DFT results

## orthorhombic CuTiTaO5(001) surface in No. 62, on: cation
r2SCAN results
adsorption energy of H2O on a metal or metalloid ion: -1.25 eV
adsorption energy of NH3 on a metal or metalloid ion: -1.07 eV

## InGa3N4 in Pmn21
DD-RSH-CAM with spin-orbit coupling results
theoretical excess of the least direct gap over the band gap by DD-RSH-CAM: 0.00 eV

## triclinic NaGdGe38Se32S8 in No. 1
r2SCAN results
energy of formation: -0.3 eV per atom

## tetragonal KRh2P2 in No. 139
r2SCAN results
bulk modulus: 61 GPa

## rhombohedral TlZn2RhSe4 in No. 166
r2SCAN results
density: 6.82 g/cm³
energy above competing phases: 29 meV/atom
cohesive energy: 3.22 eV/atom

## triclinic (NH4)2Cd(NH3)2(C2O4)Cl2 in No. 2
r2SCAN results
electronic permittivity by r2SCAN: 2.65

## monoclinic Cs2CaSnBr6(010) surface in No. 14
r²SCAN+rVV10 results
remark: perhaps lowered by a distortion
surface energy: 0.2 J/m²

## NbVCo2Si2 in P-4m2, (201) surface, no spin
r2SCAN results
remark: may be polar
surface energy: 2.8 J/m²

## orthorhombic Sc2Ta3Ge4(011) surface in No. 62
r2SCAN results
work function: 4.1 eV

## orthorhombic La4Ni14Br in No. 65
r2SCAN results
energy of formation: -0.3 eV per atom

## tetragonal Ta3NbRe4 in No. 139
r2SCAN results
energy of formation: -0.5 eV per atom

## orthorhombic CsNaLiGaAs2 in No. 57
HSE06+D3 results
energy of formation: -0.7 eV per atom

## orthorhombic K2PtP2 in No. 63
r²SCAN+rVV10 results
remark: with spin-orbit coupling
energy above competing phases: 32 meV/atom

## tetragonal BaCu16Hg7Ge8S32 in No. 111
r²SCANh results
density: 5.36 g/cm³
energy above competing phases: 19 meV/atom

## PtSn12Ge11O48 in Cmmm
B3LYP results
energy of formation: -1.6 eV per atom

## orthorhombic GdSc22CrTe12S24(010) surface in No. 25
r²SCAN+rVV10 results
surface energy: 0.6 J/m²

## RhTe2 in C2/m
r²SCAN+rVV10 results
shear modulus: 47 GPa
Young's modulus: 121 GPa

## realgar (As4S4) in P21/c, (011) surface
r²SCAN+rVV10 results
surface energy: 0.2 J/m²

## Sc6Nb3C8 in P1
r2SCAN results
bulk modulus: 169 GPa

## tetragonal MgZn4Te5(130) surface in No. 82
r²SCAN+rVV10 results
surface energy: 0.5 J/m²

## Rb2CaH2F2 in I4/mmm
HSE06 results
theoretical band gap: 5.1 eV

## rhombohedral Sc2WAl3(11-23) surface in No. 166
r2SCAN results
work function: 4.0 eV

## triclinic La10Bi8O27 in No. 1, element: O, temperature: 1200, vacancies: 2
PET-MAD corrected by r²SCAN, by classical dynamics results
log10 of O's tracer diffusion coefficient (or its upper limit) at 1200 K with 2% of its sites empty, in dynamics under a potential corrected by DFT: -6.04 cm²/s
log ionic conductivity of O (or its upper limit) at 1200 K with 2% of its sites empty: -0.48 log₁₀ of S/cm

## monoclinic LaYTi2S6 in No. 11, no spin
r2SCAN results
density: 4.21 g/cm³
cohesive energy: 5.48 eV/atom
states at Fermi level: 0.831 per eV per atom